Calculated properties

When the etch step (*O)Si(CH3)3 + HF(g) → *OH + SiF(CH3)3(g) (HF breaking the last Si-O back bond) on α-cristobalite SiO<sub>2</sub>(101) slab terminated by 4.9 single Si–OH groups per nm² of surface (periodic slab with a lateral area of 1.63 nm²) is calculated with HSE06-D3(BJ)//r2SCAN+rVV10, the computed gap of the thin slab with its surface states (before the step) is 6.76 eV, the highest occupied level of the slab (before the step, relative to vacuum) is -7.98 eV, the lowest unoccupied level of the slab (before the step, relative to vacuum) is -1.21 eV, the computed gap of the thin slab with its surface states (at the transition state) is 6.16 eV, the computed gap of the thin slab with its surface states (after the step, with any gaseous product gone) is 7.76 eV and the highest occupied level of the slab (after the step, with any gaseous product gone, relative to vacuum) is -9.21 eV.